First-principles data

Formula	Symmetry	Method	Remark	net magnetic moment μ [Bohr magnetons per atom]
Cl1 O4 Sb2 Y1	P4/mmm	DFT (r2SCAN)	-	0.00
La3TiSb5	P63/mcm	r2SCAN+rVV10	-	0.00
F11 K3 Pb2	I4/m	DFT (r2SCAN)	-	0.00
Bi1 Ca1 Li1	Pnma	DFT (r2SCAN)	-	0.00
NaB2O2N	Fmm2	r2SCAN+rVV10	-	0.00
As1 Au1 Ba1	P6_3/mmc	r2SCAN+rVV10	-	0.00
Ga5 Hg4 In3 S16	I-4	DFT (r2SCAN)	-	0.00
LuYAl2O6	R3	DFT (r2SCAN)	-	0.00
Hf3 Sb1 Th1	Cmcm	r2SCAN+rVV10	-	0.00
Al6 As8 Be1 Zn1	F-43m	DFT (r2SCAN)	-	0.00
B2 C2 La1 Th1	P2_1/m	DFT (r2SCAN)	-	0.00
Ca2 Ni2 Y1	R-3	DFT (r2SCAN)	-	0.00
CsInI2	R-3m	r2SCAN+rVV10	-	0.00
As1 La1 Zr1	I4/mmm	DFT (r2SCAN)	the magnetic order is undecided	0.00
Cu2 Ge1 S4 Sc1	Cm	DFT (r2SCAN)	-	0.00
P1 S1 Sc1	Cmcm	DFT (r2SCAN)	-	0.00
Ru2AlSi2	P4/mmm	DFT (r2SCAN)	-	0.00
La1 N2 Ta1	P4/nmm	DFT (PBE)	-	0.00
Ba1 Zn1	R-3m	optB86b-vdW	-	0.00
Cu2 Y1	P6/mmm	DFT (r2SCAN)	-	0.00
zinc-blende BeS	F-43m	hybrid DFT (HSE06)	-	0.00
scandium oxide	P-3m1	DFT (r2SCAN)	-	0.00
niobium dioxide bromide	Pbcm	r2SCAN+D4	-	0.00
zincblende zinc sulfide	F-43m	r2SCAN+rVV10	-	0.00